Within HSE06 hybrid DFT, an O vacancy with added H near the interface of amorphous Al2O3 on bixbyite In2O3(001) (1.2 Å into the amorphous Al2O3 from interface 1) (remark: one site in one model; a lower structure may be missing; the passivant doesn't stay bonded at the defect; binding against interstitial H probably comes from the glass's unlike sites, not an attraction; includes a wider rearrangement of the stack; its depth differs with its charge; not checked against measurements) is found to have a binding energy (positive if bound) relative to interstitial H 4.9 Å into the amorphous Al2O3 (Fermi level at mid-gap of bixbyite In2O3) of 0.59 eV.